Computed values

1. L12 VRh3, point defect Au_Rh, 1 in 24: v2-sregTM density of states within about 0.4 eV of the Fermi energy 0.773 states/eV per atom
2. Nb6WIr in Amm2, orthorhombic, point defect Ti_Nb (site 1 of 4), 1 in 24: r2SCAN+SOC density of states within about 0.4 eV of the Fermi energy 0.722 states/eV per atom
3. ZrAuGa, (11-20) film, about 9 Å thick: HSEsol WF 4.6 eV
4. SrPtSn3 in Fmm2: SevenNet-l3i5 (machine-learned potential) C44 0.85 GPa, Voigt-Reuss-Hill Poisson ratio ν_VRH 0.466, polycrystalline longitudinal sound velocity 3.022 km s⁻¹, transverse elastic wave velocity in the polycrystal 0.759 km s⁻¹, Debye temperature (elastic) 85.89 K
5. Ba2CuTeO6 in I4/mmm, tetragonal, point defect Nb_Te, 1 in 4: TM M_tot per cell 5 Bohr magnetons, largest local spin magnetic moment μ_spin 0.747 Bohr magnetons
6. SrMoNiP2 in I-4m2, tetragonal, neutral point defect V_P, 25-atom cell, from the pure elements: TM (remark: doubtful: it includes the strain energy of another functional's geometry) formation enthalpy 3.9 eV
7. Y2AgSn in P4/mmm, tetragonal, neutral point defect V_Y, 32-atom cell, from the pure elements: r2SCAN meta-GGA formation enthalpy 1.6 eV
8. W2MoCrN4 in P-6m2, hexagonal, (11-20) face, 7.0 Å film: HSE06 hybrid DFT density of states within about 0.2 eV of the Fermi energy 0.260 states/eV per atom
9. CaLaAgSi3 in Fmmm, neutral La vacancy, 24-atom cell: N12 density of states within about 0.4 eV of the Fermi energy 0.332 states/eV per atom
10. Sr2Ga2Ge in C2/m, monoclinic: HSE06 hybrid DFT (remark: doubtful: it includes the strain energy of another functional's geometry) formation energy from the elements -0.5 eV atom⁻¹
11. pseudo-hollandite TlCr5S8, neutral point defect V_Cr (site 3 of 3), 28-atom cell: B3LYP (remark: not the ground state) M_tot per cell 24 Bohr magnetons, largest local spin magnetic moment μ_spin 2.903 Bohr magnetons
12. KScSe2 in R3m, rhombohedral, (11-20) face, 17.7 Å film: DFT (PBEsol) VBM depth below vacuum 4.4 eV
13. Cr2GaC in R-3m, rhombohedral, neutral point defect Ga_Cr, 28-atom cell, from the pure elements: r2SCAN meta-GGA (remark: doubtful: it includes the strain energy of another functional's geometry) formation enthalpy 1.0 eV
14. KCr5Se8 in C2/m, monoclinic: r2SCAN+rVV10 largest local spin magnetic moment μ_spin 3.067 Bohr magnetons
15. Mg2AuSn in P4/mmm, tetragonal, (110) face, 9.2 Å film: r2SCAN+rVV10 (remark: doubtful: it includes the strain energy of another functional's geometry) E_surf 0.8 J/m2
16. FeCo4Pt in P6/mmm, hexagonal, (10-10) face, 3.5 Å film: PBEsol+SOC WF 4.4 eV
17. Ti2MnFe in P4/mmm, tetragonal: r2SCAN meta-GGA (remark: doubtful) magnetic moment 0.2 μB/atom
18. Co5NiAg2 in Cm, monoclinic, point defect In_Ag (next to 2 Ag and 11 Co), 1 in 6: DFT (PBEsol) density of states within about 0.4 eV of the Fermi energy 1.071 states/eV per atom, spin polarization near the Fermi level -65.38 %, M_tot per cell 25.9 Bohr magnetons, largest local spin magnetic moment μ_spin 1.700 Bohr magnetons
19. ScVO3 in R-3, rhombohedral: DFT-LDA magnetic moment 0.4 μB/atom
20. Ti6O in Cmmm, orthorhombic, (010) face, 8.1 Å film: vdW-DF-cx WF 2.9 eV
21. Co6GaAl5 in Cmmm, orthorhombic, (010) face, 12.0 Å film: r2SCAN+rVV10 density of states within about 0.2 eV of the Fermi energy 0.469 states/eV per atom
22. Hg3ZnSe4 in I-42m, tetragonal, (100) face, 15.0 Å film: HSE06 hybrid DFT calculated bandgap 1.1 eV
23. In2SbSe in P4/mmm, tetragonal, point defect Pb_In (next to 2 Sb and 4 Se), 1 in 16: r2SCAN meta-GGA (remark: doubtful) ΔE_sub 0.0 eV
24. V3Co in Pm-3n, cubic, point defect Li_Co, 1 in 8: r2SCAN-L (remark: doubtful: it includes the strain energy of another functional's geometry) ΔE_sub 2.5 eV